Computed values

| crystal | symmetry | case | theory | remark | result |
|---|---|---|---|---|---|
| CHCCHCC adsorbed on Sc/Si-terminated ScSi(010) (axes c < a < b) | - | - | RPBE//rev-vdW-DF2 | the same calculation in rev-vdW-DF2 missed its lab check | E$_{form}$ using CH$_4$ gas and H$_2$ gas as references 8.54 eV |
| wurtzite ZnO | P63mc | Cu on Zn's site next to a vacancy of O, charge +2, spin 1/2, about Cs symmetry, nucleus: Zn with 4 O at 1.95 to 2.01 Å, 3.15 Å from the atom with the most spin, mean of 2 alike | DD-PBE0 on HSE06 geometries | the isotropic part lacks core polarization | isotropic part of the zinc-67 hyperfine coupling 0.65 MHz; axial hyperfine parameter b(⁶⁷Zn) (where A∥ = a + 2b) 0.75 MHz |
| Ge | Fd$\bar{3}$m | CTB on (111), p = 10×10²⁰ cm⁻³ | r2SCAN | - | expansion normal to the fault plane 0.027 Å |
| TiSi$_2$ | Fddd | B bound to the Si vacancy, B coordination: 3 Si + 3 Ti | r2SCAN | rough, from a coarse k-mesh | trace of the relaxation volume tensor -1.0 Å^3 |
| the gas-phase dissociative ionization e⁻ + Ta(NEt)Cl3 → TaCl3 + NEt⁺ (rearranged) + 2 e⁻ | - | - | ωB97M-V//ωB97X-D3(BJ) | not checked against measurements; a ground state's spin is unsure; spin-contaminated | 0 K thermochemical limit for the reaction 12.82 eV |
| Al-doped ferroelectric HfO$_2$ (Pca21, 6.25% cation substitution, 1.56% of O sites vacant for charge compensation) with dopants filling adjacent (001) cation planes one after another | - | Hf$_{30}$Al$_2$O$_{63}$ cell at zero stress, coherent polarization reversal via the tetragonal structure | r2SCAN+rVV10 | not checked against measurements; the tetragonal structure is distorted | energy barrier for polarization reversal 68.9 meV per formula unit; E$_{reversed}$ − E$_{initial}$ (dopants fixed in place) 44.0 meV per formula unit; spontaneous polarization P$_s$ (half the switched charge along c) 46.6 μC cm⁻² |
| trimethyl(pyrrolidino)silane adsorbed on Si0.5Ge0.5(100)-(2×1), with one H on each dimer atom | - | coverage 0.82 per nm², intact | RPBE-D3//r2SCAN+rVV10 | not checked against measurements; one random arrangement of the alloy | adsorption energy (negative if bound) -0.53 eV |
| gaseous GaBr2 | - | name: gallium dibromide | ωB97M-V//ωB97X-D3(BJ) | - | cation energy change on optimisation from the neutral molecule's geometry -1.11 eV; energy change of the anion on relaxation from the neutral geometry -0.66 eV |
| ZnF$_2$(110) with a single ZnF$_2$ unit added | - | reaction Zn* + 2 F* + 2 Al(CH3)3(g) → Zn(CH3)2(g) + 2 AlF(CH3)2(g) at the added Zn atom (originally bonded to 5 F), cell area 1.65 nm² | rev-vdW-DF2//r2SCAN+rVV10 | r2SCAN+rVV10 missed its lab check on which materials etch | overall reaction energy, normalized per atom removed -0.73 eV |
| RhTe | P6$_3$/mmc | - | r2SCAN | not checked against measurements | contribution of open sheets to the total Fermi surface area 86 %; closed electron pocket share of the Fermi surface area 14 % |
| bare Pt(111) | - | reaction Ru(tmm)(CO)3 → C7H5O3Ru* + H* (by C-H scission; Ru(tmm)(CO)3 = tricarbonyl(trimethylenemethane)ruthenium) at a full inhibitor layer of butanethiol (bound by BuSH → C4H9S* + ½ H2; 5.4 per nm²), 1.67 nm² cell, gas at 10 Pa | transition-state theory on r2SCAN+rVV10 | not checked against measurements; a surface atom is drawn up, over an unknown barrier; from a constrained structure, not a true saddle; with estimated vibrations | log10(A / s⁻¹) for the reaction from the adsorbed state at 250 °C 11.8; log10 of the rate constant from the adsorbed state in s⁻¹ at 250 °C -28.5 |
| beta-Si$_3$N$_4$ | - | Fe interstitial, charge -2, spin 1, about Cs symmetry, nucleus: Si with 4 N at 1.71 to 1.79 Å and 1 Fe at 2.35 Å, 2.35 Å from the atom with the most spin | HSE06 | the isotropic part lacks core polarization | isotropic part of the ²⁹Si hyperfine tensor 5.21 MHz; ²⁹Si anisotropic hyperfine parameter b (with A∥ = a + 2b) -0.41 MHz |
| Ca-Si codoped zincblende GaN with 25% and 25% of the cations replaced, respectively | - | zero external stress, random alloy modelled by one Ga$_{24}$Ca$_{12}$Si$_{12}$N$_{48}$ SQS | PBEsol | not checked against measurements | ΔE relative to wurtzite 73.4 meV per formula unit |
| amorphous InGaZnO$_4$ surface at a coverage of 6.9 OH per nm² | - | O atom (bonded to O and Ga of the surface) of adsorbed atomic O, surface coverage 0.86 nm⁻² | r2SCAN ΔSCF on r2SCAN+rVV10 geometries | not checked against measurements; one small patch, and a learned potential made the glass; the surface is metastable, as it has a lower form; a bond of the surface opens; less sure, as electrons probably drifted into a level that the hole pulls down | ΔBE(O 1s) vs. gas-phase H$_2$O (reference O bonded to 2 H) -3.61 eV; electronic relaxation part of the oxygen 1s XPS shift, referenced to O attached to 2 H in H$_2$O vapour -3.76 eV |
| Mg-doped tetragonal (P42/nmc) Hf$_{0.5}$Zr$_{0.5}$O$_2$ with Mg on 3.12% of cation sites and compensating vacancies on 1.56% of O sites | - | +2% biaxial strain relative to the polar phase's (111) plane, lowest-energy orientation for this phase, one Zr$_{16}$Hf$_{15}$MgO$_{63}$ SQS cell | r2SCAN+rVV10 | the tetragonal cell is distorted, and is tetragonal only on average | ρ 7.950 g/cm3; effective polar phonon frequency 266 cm^-1 |
| InP | - | H atom occupying a P lattice site, q = +2, H relaxed off-site, no electron–phonon scattering, defect density 1e20 cm⁻³ | r2SCAN + T-matrix and Boltzmann transport | this method missed its lab check on dopants that give free carriers | avg. phonon-defect scattering rate (ΔM only, f = 0.5 THz) 0.0034 ns⁻¹; avg. phonon-defect scattering rate (ΔM only, f = 1 THz) 0.064 ns⁻¹; avg. phonon-defect scattering rate (ΔM only, f = 1.5 THz) 0.49 ns⁻¹; avg. phonon-defect scattering rate (ΔM only, f = 2 THz) 2.6 ns⁻¹; avg. phonon-defect scattering rate (ΔM only, f = 3 THz) 2.6 ns⁻¹ |